At the HSE level, a Ge-for-Al substitution adjacent to a Zr-for-Al substitution in wurtzite AlN (charge +1, spin 1/2, about Cs symmetry, nucleus: Al with 4 N at 1.87 to 1.93 Å, 3.0 Å from the atom with the most spin) (remark: this charge is never the stable one; the isotropic part lacks core polarization) shows an isotropic hyperfine parameter a for ²⁷Al of 20.9 MHz and an axial part b of the aluminum-27 hyperfine interaction (A∥ = A_iso + 2b) of 0.38 MHz.

At the PBEsol on HSE06 geometries level, a Cd-for-Al substitution in corundum (Al₂O₃) (charge +1, spin 1, about C3 symmetry, nucleus: Al with 6 O at 1.85 to 1.98 Å, 1.88 Å from the atom with the most spin, mean of 3 alike) (remark: the isotropic part lacks core polarization) shows an isotropic hyperfine parameter a for ²⁷Al of -3.36 MHz and an axial part b of the aluminum-27 hyperfine interaction (A∥ = A_iso + 2b) of 0.47 MHz.

At the PBEsol on HSE06 geometries level, an Al-for-Zr substitution adjacent to a vacancy on the O sublattice in hafnium zirconium oxide HfZrO₄ in #7 (polar orthorhombic phase, Hf and Zr in alternate (001) planes, charge 0, spin 1/2, on the O site with 2 Hf and 2 Zr at a mean 2.19 Å, about C1 symmetry, nucleus: Al with 6 O at 1.90 to 2.14 Å, part of the defect, 3.8 Å from the atom with the most spin) (remark: the isotropic part lacks core polarization) shows an isotropic hyperfine parameter a for ²⁷Al of 0.52 MHz and an axial part b of the aluminum-27 hyperfine interaction (A∥ = A_iso + 2b) of 0.38 MHz.